DFT results

Crystal & Symmetry & Case & Theory & Result \\
\hline
NbZrSi$_{2}$Sb$_{2}$ & P4mm & - & PBEsol+DMFT & maximum long-time d-shell magnetic moment in the paramagnetic phase 0.073 μ_B; largest instantaneous d-electron local moment 1.726 μ_B; m*/m$_{band}$ 1.034 \\
Na3TaSe4 & I-42m & at 3 GPa & r²SCAN & volume 28.8 Å³ per atom \\
Ga$_{2}$Zn$_{2}$LaBa & P-3m1 & - & vdW-DF & density of electronic states g(E) within roughly 0.2 eV on either side of the Fermi level 0.475 states/eV per atom \\
V$_{3}$CN$_{2}$ & Immm & - & GGA-PBEsol & Debye temperature from elastic constants 883.8 K \\